(0001) BaO₆Sb₂ surface in P3̄1m, trigonal; r2SCAN; surface energy: 0.8 J/m²